Calculated properties

mBJ run on tetragonal Be8CoIrAl2 (P-4m2, tetragonal), 1/1 SL finished: strong optical absorption onset E_onset at 10 μm⁻¹ = 1.159 eV, reflectance at 589 nm = 48.18 %, real refractive index (589 nm) = 4.500, 589 nm extinction coefficient = 2.118, real refractive index (193 nm) = 1.835, 193 nm extinction coefficient = 2.638
r2SCANh run on InSe (Pnnm) finished: strong optical absorption onset E_onset at 10 μm⁻¹ = 2.304 eV, reflectance at 589 nm = 33.21 %, real refractive index (589 nm) = 3.719, 589 nm extinction coefficient = 0.052, real refractive index (193 nm) = 1.798, 193 nm extinction coefficient = 1.988
PBE0 run on orthorhombic RbKO2 (Aem2, orthorhombic), 1/1 SL finished: strong optical absorption onset E_onset at 10 μm⁻¹ = 5.400 eV, reflectance at 589 nm = 4.942 %, real refractive index (589 nm) = 1.572, 589 nm extinction coefficient = 0.000, real refractive index (193 nm) = 1.536, 193 nm extinction coefficient = 0.085
mTASK run on rhombohedral zinc metasilicate (ZnSiO3) (R3c, rhombohedral) finished: strong optical absorption onset E_onset at 10 μm⁻¹ = 7.376 eV, reflectance at 589 nm = 7.588 %, real refractive index (589 nm) = 1.760, 589 nm extinction coefficient = 0.000, real refractive index (193 nm) = 1.985, 193 nm extinction coefficient = 0.019 [lab value: ZnSiO3 (amorphous): refractive index = 1.65 (at 589 nm)]
PBEsol run on tetragonal LiIn2AsS2 (I-4m2, tetragonal) finished: strong optical absorption onset E_onset at 10 μm⁻¹ = 2.067 eV, reflectance at 589 nm = 28.45 %, real refractive index (589 nm) = 3.198, 589 nm extinction coefficient = 0.503, real refractive index (193 nm) = 1.609, 193 nm extinction coefficient = 2.119
rSCAN run on orthorhombic lead(IV) sulfide (PbS2) (Pnnm, orthorhombic) finished: strong optical absorption onset E_onset at 10 μm⁻¹ = 1.424 eV, reflectance at 589 nm = 27.15 %, real refractive index (589 nm) = 3.041, 589 nm extinction coefficient = 0.607, real refractive index (193 nm) = 1.618, 193 nm extinction coefficient = 1.518
GW (G0W0@r2SCAN) run on CaIrO3-type magnesium metagermanate finished: strong optical absorption onset E_onset at 10 μm⁻¹ = 6.568 eV, reflectance at 589 nm = 8.303 %, real refractive index (589 nm) = 1.810, 589 nm extinction coefficient = 0.000, real refractive index (193 nm) = 2.058, 193 nm extinction coefficient = 0.135 [lab value: MgGeO3 (phase not stated): refractive index = 1.755 (at 589 nm, middle principal value)]
rSCAN run on tetragonal LaYAl2O6 (P4/mmm, tetragonal), 1/1 SL finished: strong optical absorption onset E_onset at 10 μm⁻¹ = 5.172 eV, reflectance at 589 nm = 12.79 %, real refractive index (589 nm) = 2.113, 589 nm extinction coefficient = 0.000, real refractive index (193 nm) = 2.475, 193 nm extinction coefficient = 0.793
r²SCAN run on K6OS2 (P-3m1) finished: strong optical absorption onset E_onset at 10 μm⁻¹ = 3.452 eV, reflectance at 589 nm = 10.62 %, real refractive index (589 nm) = 1.966, 589 nm extinction coefficient = 0.000, real refractive index (193 nm) = 1.761, 193 nm extinction coefficient = 1.414
DD-RSH-CAM run on tetragonal SnSiO4 (I41/a, tetragonal) finished: strong optical absorption onset E_onset at 10 μm⁻¹ = 6.242 eV, reflectance at 589 nm = 8.550 %, real refractive index (589 nm) = 1.827, 589 nm extinction coefficient = 0.000, real refractive index (193 nm) = 2.104, 193 nm extinction coefficient = 0.174
M08-SO run on monoclinic BaSrCd2Bi2H2 (P21/m, monoclinic), 2/2 SL finished: strong optical absorption onset E_onset at 10 μm⁻¹ = 3.539 eV, reflectance at 589 nm = 26.11 %, real refractive index (589 nm) = 3.090, real refractive index (193 nm) = 1.688, 193 nm extinction coefficient = 3.027
mBJ run on cubic Mg3ZnSe4 (P-43m, cubic) finished: strong optical absorption onset E_onset at 10 μm⁻¹ = 4.383 eV, reflectance at 589 nm = 13.48 %, real refractive index (589 nm) = 2.160, 589 nm extinction coefficient = 0.000, real refractive index (193 nm) = 2.863, 193 nm extinction coefficient = 1.622